Simulation summary

We ran rev-vdW-DF2 on an ordered monolayer of the thiol C12H26S (R-SH → RS* + H*, R = dodecyl, H* on a surface anion) on bare MgO(100) (3.79 molecules per nm², 1 per cell) (remark: this kind of calculation missed its lab check; such changes were mostly too negative; protons moved, so the layer isn't quite the equation's product) and found that its change in work function on coating (the step in the vacuum level, with no band bending) is -1.02 eV. When an ordered monolayer of the carboxylic acid C7H6O2 (R-COOH → RCOO* + ½ H2, R = phenyl) on clean Al(111) single-crystal surface (grafting density 3.63 molecules/nm², 1 per simulation cell) is calculated with BEEF-vdW on rev-vdW-DF2 geometries (remark: this kind of calculation missed its lab check; such changes were mostly too negative; a thicker slab binds a little more weakly), the change in work function on coating is -1.55 eV. We ran rev-vdW-DF2 on an ordered monolayer of the carboxylic acid C12H24O3 (R-COOH → RCOO* + ½ H2, R = 11-hydroxyundecyl) on clean Ir(111) single-crystal surface (grafting density 3.93 molecules/nm², 1 per simulation cell) (remark: this kind of calculation missed its lab check; such changes were mostly too negative) and found that its change in work function on coating is -3.13 eV. We ran optB88-vdW on rev-vdW-DF2 geometries on an ordered monolayer of the phosphonic acid C11H26NO3P (R-PO(OH)2 → RPO3H* + ½ H2, R = 11-aminoundecyl) on clean Cu(100) single-crystal surface (grafting density 3.94 molecules/nm², 1 per simulation cell) (remark: this kind of calculation missed its lab check; such changes were mostly too negative; noisy by about 0.05 eV) and found that its change in work function on coating is -2.37 eV. When an ordered monolayer of the thiol C18H38S (R-SH → RS* + ½ H2, R = octadecyl) on bare Re(0001) (5.08 molecules per nm², 1 per cell) is calculated with r2SCAN+rVV10 on rev-vdW-DF2 geometries (remark: this kind of calculation missed its lab check; such changes were mostly too negative), the change in work function on coating is -1.84 eV. We ran optB88-vdW on rev-vdW-DF2 geometries on an ordered monolayer of the phosphonic acid C2H7O3P (R-PO(OH)2 → RPO3H* + H*, R = ethyl, H* on a surface anion) on bare rutile TiO2(110) (grafting density 2.61 molecules/nm², 1 per simulation cell) (remark: this kind of calculation missed its lab check; sensitive to the slab's thickness; such changes were mostly too negative) and found that its change in work function on coating (the step in the vacuum level, with no band bending) is -1.46 eV. When an ordered monolayer of the phosphonic acid C7H9O3P (R-PO(OH)2 → RPO3H* + ½ H2, R = benzyl) on clean Ni(111) single-crystal surface (grafting density 3.85 molecules/nm², 2 per simulation cell) is calculated with r2SCAN+rVV10 on rev-vdW-DF2 geometries (remark: this kind of calculation missed its lab check; such changes were mostly too negative), the change in work function on coating is -1.76 eV. We ran BEEF-vdW on rev-vdW-DF2 geometries on an ordered monolayer of the alcohol C10H5F17O (R-OH → RO* + ½ H2, R = 1H,1H,2H,2H-perfluorodecyl) on clean Mo(110) single-crystal surface (grafting density 3.58 molecules/nm², 1 per simulation cell) (remark: this kind of calculation missed its lab check; such changes were mostly too negative) and found that its change in work function on coating is 0.34 eV. When an ordered monolayer of the aminosilane C22H49NSi (O-H* + R-SiMe2(NMe2) → O-SiMe2R* + HNMe2, R = octadecyl) on hydroxylated α-Al2O3(1-102) with 4.1 μ1-OH and 4.1 bridging OH per nm² (grafting density 2.05 molecules/nm², 1 per simulation cell) is calculated with rev-vdW-DF2 (remark: this kind of calculation missed its lab check; such changes were mostly too negative), the change in work function on coating (the step in the vacuum level, with no band bending) is 0.08 eV. When an ordered monolayer of the amine C18H39N (R-NH2 → RNH2*, R = octadecyl) on clean Pd(111) single-crystal surface (grafting density 3.81 molecules/nm², 1 per simulation cell) is calculated with optB88-vdW on rev-vdW-DF2 geometries (remark: this kind of calculation missed its lab check; r2SCAN+rVV10's magnetism here may be an artefact; such changes were mostly too negative; noisy by about 0.05 eV), the change in work function on coating is -2.74 eV. When an ordered monolayer of C6H6O (R-OH → RO* + ½ H2, R = phenyl) on clean Pt(111) single-crystal surface (grafting density 5 molecules/nm², 2 per simulation cell) is calculated with BEEF-vdW on rev-vdW-DF2 geometries (remark: this kind of calculation missed its lab check; such changes were mostly too negative), the change in work function on coating is -1.52 eV. We ran r2SCAN+rVV10 on rev-vdW-DF2 geometries on an ordered monolayer of the alkene C8H3F5 (Si-H* + R-CH=CH2 → Si-CH2CH2R*, R = pentafluorophenyl) on hydrogen-terminated silicon (111) surface with a single hydrogen atom on every outermost silicon atom (grafting density 3.91 molecules/nm², 2 per simulation cell) (remark: this kind of calculation missed its lab check; such changes were mostly too negative) and found that its change in work function on coating (the step in the vacuum level, with no band bending) is 1.01 eV. When an ordered monolayer of the carboxylic acid C13H26O2 (R-COOH → RCOO* + H*, R = dodecyl, H* on a surface anion) on bare tetragonal SrTiO3(001), TiO2-ended (3.3 molecules per nm², 1 per cell) is calculated with BEEF-vdW on rev-vdW-DF2 geometries (remark: this kind of calculation missed its lab check; such changes were mostly too negative), the change in work function on coating (the step in the vacuum level, with no band bending) is -0.89 eV. We ran BEEF-vdW on rev-vdW-DF2 geometries on an ordered monolayer of the carboxylic acid C13H26O2 (R-COOH → RCOO* + ½ H2, R = dodecyl) on clean Nb(110) single-crystal surface (grafting density 5.21 molecules/nm², 2 per simulation cell) (remark: this kind of calculation missed its lab check; such changes were mostly too negative; a carboxylate has bent over, and binds through its carbon too) and found that its change in work function on coating is -0.99 eV. We ran r2SCAN+rVV10 on rev-vdW-DF2 geometries on an ordered monolayer of the carboxylic acid C13H23F3O2 (R-COOH → RCOO* + H*, R = 12,12,12-trifluorododecyl, H* on a surface anion) on bare monoclinic ZrO2(-111) (2.25 molecules per nm², 1 per cell) (remark: this kind of calculation missed its lab check; such changes were mostly too negative) and found that its change in work function on coating (the step in the vacuum level, with no band bending) is -0.87 eV. We ran r2SCAN+rVV10 on rev-vdW-DF2 geometries on an ordered monolayer of the silanetriol C8H20O3Si (O-H* + R-Si(OH)3 → O-Si(OH)2R* + H2O, R = octyl) on hydroxylated rutile SnO2(110), with 4.7 terminal OH and 4.7 bridging OH per nm² (grafting density 4.66 molecules/nm², 2 per simulation cell) (remark: this kind of calculation missed its lab check; sensitive to the slab's thickness; such changes were mostly too negative; the silanes aren't cross-linked) and found that its change in work function on coating (the step in the vacuum level, with no band bending) is 0.01 eV. When an ordered monolayer of the carboxylic acid C13H10O2 (R-COOH → RCOO* + ½ H2, R = biphenyl-4-yl) on bare Au(111) (3.43 molecules per nm², 1 per cell) is calculated with BEEF-vdW on rev-vdW-DF2 geometries (remark: this kind of calculation missed its lab check; such changes were mostly too negative; without the herringbone reconstruction), the change in work function on coating is -0.44 eV. When an ordered monolayer of the carboxylic acid C11H5F17O2 (R-COOH → RCOO* + ½ H2, R = 1H,1H,2H,2H-perfluorodecyl) on clean (110) facet of NiAl (grafting density 2.89 molecules/nm², 1 per simulation cell) is calculated with BEEF-vdW on rev-vdW-DF2 geometries (remark: this kind of calculation missed its lab check; such changes were mostly too negative), the change in work function on coating is 0.22 eV. When an ordered monolayer of the aminosilane C10H17NSi (O-H* + R-SiMe2(NMe2) → O-SiMe2R* + HNMe2, R = phenyl) on 4H-SiC(0001), with one OH on each top Si atom (grafting density 2.04 molecules/nm², 1 per simulation cell) is calculated with BEEF-vdW on rev-vdW-DF2 geometries (remark: this kind of calculation missed its lab check; on the hexagonally stacked one of this polytype's two terraces; such changes were mostly too negative; the uncoated slab has two close forms, which differ in work function; the reference surface relaxed to a lower form), the change in work function on coating (the step in the vacuum level, with no band bending) is -0.35 eV. We ran rev-vdW-DF2 on an ordered monolayer of the silanetriol C7H10O3Si (O-H* + R-Si(OH)3 → O-Si(OH)2R* + H2O, R = benzyl) on β-Si3N4(0001) with 6.0 OH and 6.0 NH per nm² (2 molecules per nm², 1 per cell) (remark: this kind of calculation missed its lab check; such changes were mostly too negative; the silanes aren't cross-linked) and found that its change in work function on coating (the step in the vacuum level, with no band bending) is -0.80 eV. When an ordered monolayer of the carboxylic acid C5H10O2 (R-COOH → RCOO* + H*, R = butyl, H* on a surface anion) on bare rutile GeO2(110) (grafting density 3.74 molecules/nm², 2 per simulation cell) is calculated with rev-vdW-DF2 (remark: this kind of calculation missed its lab check; sensitive to the slab's thickness; such changes were mostly too negative), the change in work function on coating (the step in the vacuum level, with no band bending) is -2.41 eV. When an ordered monolayer of the alkyne C14H26 (R-C≡CH → RCC* + ½ H2, R = dodecyl) on bare Rh(111) (4.02 molecules per nm², 1 per cell) is calculated with rev-vdW-DF2 (remark: this kind of calculation missed its lab check; such changes were mostly too negative), the change in work function on coating is -1.49 eV. When an ordered monolayer of the carboxylic acid C7HF5O2 (R-COOH → RCOO* + H*, R = pentafluorophenyl, H* on a surface anion) on clean (10-10) facet of AlN (grafting density 4.32 molecules/nm², 2 per simulation cell) is calculated with BEEF-vdW on rev-vdW-DF2 geometries (remark: this kind of calculation missed its lab check; such changes were mostly too negative), the change in work function on coating (the step in the vacuum level, with no band bending) is 0.53 eV. We ran r2SCAN+rVV10 on rev-vdW-DF2 geometries on an ordered monolayer of the amine C18H39N (R-NH2 → RNH2*, R = octadecyl) on bare CoSi2(111), ending in a Si-Co-Si trilayer (5.47 molecules per nm², 2 per cell) (remark: this kind of calculation missed its lab check; such changes were mostly too negative; not every molecule is bonded to the surface) and found that its change in work function on coating is -3.10 eV. We ran r2SCAN+rVV10 on rev-vdW-DF2 geometries on an ordered monolayer of the thiol C18H38S (R-SH → RS* + ½ H2, R = octadecyl) on clean W(110) single-crystal surface (grafting density 4.04 molecules/nm², 2 per simulation cell) (remark: this kind of calculation missed its lab check; such changes were mostly too negative) and found that its change in work function on coating is -2.30 eV. We ran rev-vdW-DF2 on an ordered monolayer of the phosphonic acid C8H19O3P (R-PO(OH)2 → RPO3H* + ½ H2, R = octyl) on bare WC(0001), ending in W (4.55 molecules per nm², 1 per cell) (remark: this kind of calculation missed its lab check; such changes were mostly too negative) and found that its change in work function on coating is -2.90 eV. When an ordered monolayer of the thiol C6H6S (R-SH → RS* + H*, R = phenyl, H* on a surface anion) on clean (110) facet of RuO2 (grafting density 2.55 molecules/nm², 1 per simulation cell) is calculated with r2SCAN+rVV10 on rev-vdW-DF2 geometries (remark: this kind of calculation missed its lab check; r2SCAN+rVV10's magnetism here may be an artefact; such changes were mostly too negative; without spin, though the layer may be magnetic), the change in work function on coating is -1.14 eV. When an ordered monolayer of the sulfonic acid C8H18O3S (R-SO3H → RSO3* + H*, R = octyl, H* on a surface anion) on bare hexagonal La2O3(0001) (3.74 molecules per nm², 2 per cell) is calculated with rev-vdW-DF2 (remark: this kind of calculation missed its lab check; such changes were mostly too negative; includes a rearrangement of the surface), the change in work function on coating (the step in the vacuum level, with no band bending) is -0.31 eV. We ran r2SCAN+rVV10 on rev-vdW-DF2 geometries on an ordered monolayer of the amine C6H7N (R-NH2 → RNH2*, R = phenyl) on bare Ru(10-10) (4.36 molecules per nm², 2 per cell) (remark: this kind of calculation missed its lab check; such changes were mostly too negative) and found that its change in work function on coating is -2.18 eV. We ran BEEF-vdW on rev-vdW-DF2 geometries on an ordered monolayer of the sulfonic acid C6H6O3S (R-SO3H → RSO3* + ½ H2, R = phenyl) on clean Co(0001) single-crystal surface (grafting density 3.17 molecules/nm², 1 per simulation cell) (remark: this kind of calculation missed its lab check; such changes were mostly too negative) and found that its change in work function on coating is -0.42 eV. When an ordered monolayer of the silanetriol C6H8O3Si (O-H* + R-Si(OH)3 → O-Si(OH)2R* + H2O, R = phenyl) on hydroxylated wurtzite ZnO(0001), with 5.6 bridging OH per nm² (grafting density 3.7 molecules/nm², 2 per simulation cell) is calculated with r2SCAN+rVV10 on rev-vdW-DF2 geometries (remark: this kind of calculation missed its lab check; the polar slab has an unscreened field; such changes were mostly too negative; the silanes aren't cross-linked; protons moved, so the layer isn't quite the equation's product; includes a rearrangement of the surface), the change in work function on coating (the step in the vacuum level, with no band bending) is 1.46 eV. When an ordered monolayer of the alkyne C6H10 (R-C≡CH → RCC* + ½ H2, R = butyl) on clean Ag(111) single-crystal surface (grafting density 5.56 molecules/nm², 2 per simulation cell) is calculated with optB88-vdW on rev-vdW-DF2 geometries (remark: this kind of calculation missed its lab check; such changes were mostly too negative; noisy by about 0.05 eV), the change in work function on coating is -1.70 eV.